Computed values

Q: What does HSE06 on r2SCAN geometries give for an O atom (bonded to 4 In; 2.80 Å from the defect) at an O vacancy holding two H (charge 0; as two H on metals; the missing O was bonded to 4 In; nearest metals In at 2.1 Å, In at 2.4 Å, In at 2.7 Å, In at 2.8 Å and In at 3.5 Å) in In$_2$O$_3$ in the amorphous phase (remark: such values missed their lab check; a learned potential made the glass; includes a lasting rearrangement of the glass)?
A: The NQCC C_Q for ¹⁷O is -2.47 MHz.

Q: What does HSE06 on r2SCAN geometries give for an O atom (bonded to 1 In and 3 Zn; 3.50 Å from the defect) at interstitial H (charge +1; as a hydroxyl; nearest metals Zn at 2.4 Å, Zn at 2.4 Å, In at 2.5 Å, Ga at 2.6 Å and Ga at 2.9 Å) in InGaZnO$_4$ quenched into the amorphous state at 3 K ps⁻¹ (remark: such values missed their lab check; a learned potential made the glass; includes a lasting rearrangement of the glass; the sign means little, as η is near 1)?
A: The NQCC C_Q for ¹⁷O is -2.33 MHz.

Task: estimate the LAK on r2SCAN geometries result for an O atom (bonded to 3 In and 1 Zn; 2.65 Å from the defect) at an O vacancy holding one H (charge +1; as H on metal; the missing O was bonded to 1 In and 2 Zn; nearest metals Zn at 1.9 Å, In at 2.0 Å, Zn at 2.0 Å, In at 3.2 Å and Zn at 3.3 Å) in amorphous In-Zn oxide (In:Zn = 1:2) (remark: such values missed their lab check; a learned potential made the glass).
Answer: NQCC C_Q for ¹⁷O 2.60 MHz

Task: estimate the HSE06 on r2SCAN geometries result for an O atom (neighbours Zn at 1.91 Å (which has 4 O), In at 2.07 Å (5 O), In at 2.18 Å (6 O); 2.35 Å from the defect) at an O vacancy holding one H (charge +1; as H on metal; the missing O was bonded to 2 In, 1 Ga and 1 Zn; nearest metals In at 2.0 Å, In at 2.2 Å, Zn at 2.5 Å, Ga at 2.8 Å and Zn at 3.6 Å) in amorphous indium gallium zinc oxide with an atomic ratio of In:Ga:Zn = 5:1:3 (remark: such values missed their lab check; a learned potential made the glass; the structure isn't a minimum in HSE06).
Answer: NQCC C_Q for ¹⁷O 3.53 MHz and asymmetry η$_Q$ of the quadrupole coupling tensor 0.81

Q: What does LAK on r2SCAN geometries give for an O atom (bonded to 1 Ga and 2 Zn; 2.87 Å from the defect) at an O vacancy (charge +2; the missing O was bonded to 3 Ga; nearest metals Ga at 2.5 Å, Ga at 2.7 Å, Ga at 3.3 Å, Zn at 3.3 Å and Zn at 3.4 Å) in amorphous indium gallium zinc oxide with an atomic ratio of In:Ga:Zn = 1:2:1 (remark: such values missed their lab check; a learned potential made the glass; includes a lasting rearrangement of the glass)?
A: The NQCC C_Q for ¹⁷O is 4.07 MHz.

Task: estimate the LAK on r2SCAN geometries result for an O atom (bonded to 3 In and 1 Ga at 1.92 to 2.47 Å) in amorphous indium gallium zinc oxide with an atomic ratio of In:Ga:Zn = 2:1:1 (defect-free, melt-quenched sample 7) (remark: such values missed their lab check; a learned potential made the glass).
Answer: NQCC C_Q for ¹⁷O -2.43 MHz

Q: What does LAK on r2SCAN geometries give for an O atom (bonded to 1 In and 3 Ga; 3.47 Å from the defect) at interstitial H (charge -1; as H on metal; nearest metals Ga at 1.6 Å, In at 1.8 Å, Ga at 3.3 Å, In at 3.3 Å and In at 3.5 Å) in amorphous oxide of In and Ga in the atomic ratio 1:1 (remark: such values missed their lab check; a learned potential made the glass; usually not the lowest form at this charge; includes a lasting rearrangement of the glass)?
A: The NQCC C_Q for ¹⁷O is 1.88 MHz.

Task: estimate the r2SCAN result for an O atom (bonded to 2 In and 1 Ga; 2.76 Å from the defect) at an O vacancy holding two H (charge 0; as two H on metals; the missing O was bonded to 3 In and 1 Ga; nearest metals In at 2.2 Å, In at 2.2 Å, In at 2.2 Å, Ga at 2.3 Å and In at 3.1 Å) in amorphous In-Ga-Zn oxide (In:Ga:Zn = 4:1:1) (remark: such values missed their lab check; a learned potential made the glass).
Answer: NQCC C_Q for ¹⁷O 4.65 MHz and asymmetry η$_Q$ of the quadrupole coupling tensor 0.23

Task: estimate the HSE06 on r2SCAN geometries result for an O atom (bonded to 1 In and 2 Ga; 3.77 Å from the defect) at interstitial H (charge -1; as H on metal; nearest metals Ga at 1.6 Å, Zn at 1.8 Å, Ga at 3.0 Å, Ga at 3.3 Å and Zn at 3.4 Å) in amorphous In-Ga-Zn oxide (In:Ga:Zn = 1:3:2) (remark: such values missed their lab check; a learned potential made the glass; usually not the lowest form at this charge).
Answer: NQCC C_Q for ¹⁷O 5.39 MHz

Task: estimate the HSE06 on r2SCAN geometries result for an O atom (bonded to 2 In and 2 Zn; 2.50 Å from the defect) at interstitial H (charge -1; as H on metal; nearest metals Zn at 1.8 Å, In at 1.9 Å, Zn at 2.9 Å, Ga at 3.0 Å and Zn at 3.2 Å) in amorphous indium gallium zinc oxide with an atomic ratio of In:Ga:Zn = 1:1:2 (remark: such values missed their lab check; a learned potential made the glass; usually not the lowest form at this charge).
Answer: NQCC C_Q for ¹⁷O 3.09 MHz

Q: What does HSE06 on r2SCAN geometries give for an O atom (bonded to 2 In and 1 Ga; 2.88 Å from the defect) at an O vacancy holding two H (charge +2; as one H on metal and a hydroxyl; the missing O was bonded to 2 In and 2 Zn; nearest metals In at 2.0 Å, Zn at 2.2 Å, In at 2.4 Å, Zn at 2.7 Å and Zn at 3.1 Å) in amorphous In-Ga-Zn oxide (In:Ga:Zn = 3:1:1) (remark: such values missed their lab check; a learned potential made the glass)?
A: The NQCC C_Q for ¹⁷O is 4.55 MHz.

Q: What does HSE06 on r2SCAN geometries give for an O atom (bonded to 2 In, 1 Ga and 1 Zn; 3.80 Å from the defect) at interstitial H (charge -1; as H on metal; nearest metals In at 2.1 Å, In at 2.2 Å, In at 2.2 Å, In at 2.9 Å and Zn at 2.9 Å) in amorphous indium gallium zinc oxide with an atomic ratio of In:Ga:Zn = 5:1:6 (remark: such values missed their lab check; a learned potential made the glass; usually not the lowest form at this charge)?
A: The NQCC C_Q for ¹⁷O is 1.25 MHz.

Task: estimate the r2SCAN with semicore states result for an O atom (bonded to 3 In at 2.07 to 2.11 Å) in amorphous oxide of In and Zn in the atomic ratio 5:1 (defect-free, melt-quenched sample 1) (remark: such values missed their lab check; a learned potential made the glass).
Answer: NQCC C_Q for ¹⁷O 7.88 MHz

Q: What does r2SCAN give for an O atom (bonded to 4 In; to 3 In without the defect; 3.96 Å from the defect) at an O vacancy (charge 0; the missing O was bonded to 4 In; nearest metals In at 1.9 Å, In at 2.1 Å, In at 2.3 Å, In at 3.0 Å and Ga at 3.2 Å) in amorphous In-Ga oxide (In:Ga = 3:1) (remark: such values missed their lab check; a learned potential made the glass; it may ionize in a larger cell)?
A: The NQCC C_Q for ¹⁷O is 3.32 MHz and the asymmetry η$_Q$ of the quadrupole coupling tensor is 0.39.

Q: What does HSE06 on r2SCAN geometries give for an O atom (bonded to 2 In and 2 Zn at 1.96 to 2.19 Å) in amorphous indium gallium zinc oxide with an atomic ratio of In:Ga:Zn = 1:1:4 (defect-free, melt-quenched sample 3) (remark: such values missed their lab check; a learned potential made the glass)?
A: The NQCC C_Q for ¹⁷O is -2.67 MHz.

Task: estimate the r2SCAN result for an O atom (bonded to 2 In and 2 Zn at 1.99 to 2.19 Å) in amorphous oxide of In and Zn in the atomic ratio 1:3 (defect-free, melt-quenched sample 4) (remark: such values missed their lab check; a learned potential made the glass).
Answer: NQCC C_Q for ¹⁷O 1.55 MHz and asymmetry η$_Q$ of the quadrupole coupling tensor 0.80

Q: What does HSE06 on r2SCAN geometries give for an O atom (bonded to 4 In at 2.15 to 2.36 Å) in amorphous In-Ga-Zn oxide (In:Ga:Zn = 4:2:3) (defect-free, quenched sample 5) (remark: such values missed their lab check; a learned potential made the glass)?
A: The NQCC C_Q for ¹⁷O is 2.83 MHz.

Q: What does r2SCAN give for an O atom (neighbours Ga at 1.81 Å (which has 4 O), Ga at 1.92 Å (3 O), In at 2.12 Å (5 O); 2.17 Å from the defect) at an O vacancy (charge 0; the missing O was bonded to 4 Ga; nearest metals Ga at 1.3 Å, Ga at 1.6 Å, Ga at 2.3 Å, Ga at 2.3 Å and Ga at 3.4 Å) in amorphous oxide of In and Ga in the atomic ratio 1:5 (remark: such values missed their lab check; a learned potential made the glass)?
A: The NQCC C_Q for ¹⁷O is 5.44 MHz and the asymmetry η$_Q$ of the quadrupole coupling tensor is 0.13.

Q: What does r2SCAN give for an O atom (bonded to 2 In, 1 Ga and 1 Zn; 3.74 Å from the defect) at interstitial H (charge -1; as a hydroxyl; nearest metals Zn at 2.3 Å, In at 2.5 Å, Ga at 2.6 Å, In at 2.8 Å and In at 3.4 Å) in amorphous indium gallium zinc oxide with an atomic ratio of In:Ga:Zn = 3:2:1 (remark: such values missed their lab check; a learned potential made the glass; it may ionize in a larger cell; metals trap two of the electrons, and in HSE06 such forms are almost never as stable as charge +1)?
A: The NQCC C_Q for ¹⁷O is -3.56 MHz and the asymmetry η$_Q$ of the quadrupole coupling tensor is 0.83.

Q: What does r2SCAN give for an O atom (bonded to 2 In and 2 Ga; 3.98 Å from the defect) at interstitial H (charge -1; as H on metal; nearest metals Ga at 1.8 Å, In at 1.9 Å, In at 2.7 Å, Ga at 2.9 Å and Ga at 3.4 Å) in amorphous In-Ga oxide (In:Ga = 1:2) (remark: such values missed their lab check; a learned potential made the glass; usually not the lowest form at this charge)?
A: The NQCC C_Q for ¹⁷O is 1.79 MHz and the asymmetry η$_Q$ of the quadrupole coupling tensor is 0.55.

Q: What does r2SCAN give for an O atom (bonded to 2 Ga and 1 Zn; 3.84 Å from the defect) at interstitial H (charge +1; as a hydroxyl; nearest metals Ga at 2.4 Å, Ga at 2.5 Å, Ga at 2.5 Å, Zn at 2.6 Å and Zn at 2.7 Å) in amorphous Ga-Zn oxide (Ga:Zn = 1:1) (remark: such values missed their lab check; a learned potential made the glass)?
A: The NQCC C_Q for ¹⁷O is -3.39 MHz and the asymmetry η$_Q$ of the quadrupole coupling tensor is 0.73.

Task: estimate the HSE06 on r2SCAN geometries result for an O atom (bonded to 1 Ga and 3 Zn; 3.37 Å from the defect) at an O vacancy (charge 0; the missing O was bonded to 2 In and 2 Zn; nearest metals Zn at 1.6 Å, Zn at 1.7 Å, In at 1.9 Å, In at 2.6 Å and Ga at 3.4 Å) in amorphous indium gallium zinc oxide with an atomic ratio of In:Ga:Zn = 2:1:2 (remark: such values missed their lab check; a learned potential made the glass).
Answer: NQCC C_Q for ¹⁷O -2.01 MHz

Task: estimate the r2SCAN result for an O atom (bonded to 3 Ga; 2.73 Å from the defect) at an O vacancy holding one H (charge -1; as H on metal; the missing O was bonded to 4 Ga; nearest metals Ga at 1.2 Å, Ga at 1.5 Å, Ga at 3.2 Å, Ga at 3.4 Å and Ga at 3.4 Å) in Ga$_2$O$_3$ in the amorphous phase (remark: such values missed their lab check; a learned potential made the glass; metals trap two of the electrons, and in HSE06 such forms are almost never as stable as charge +1).
Answer: NQCC C_Q for ¹⁷O 6.89 MHz and asymmetry η$_Q$ of the quadrupole coupling tensor 0.45

Task: estimate the r2SCAN result for an O atom (bonded to 1 Ga and 2 Zn; to 1 Ga and 3 Zn without the defect; 3.91 Å from the defect) at interstitial H (charge +1; as a hydroxyl; nearest metals Ga at 2.4 Å, In at 2.6 Å, In at 2.6 Å, Zn at 2.7 Å and Zn at 2.9 Å) in amorphous indium gallium zinc oxide with an atomic ratio of In:Ga:Zn = 1:3:6 (remark: such values missed their lab check; a learned potential made the glass).
Answer: NQCC C_Q for ¹⁷O 4.97 MHz and asymmetry η$_Q$ of the quadrupole coupling tensor 0.41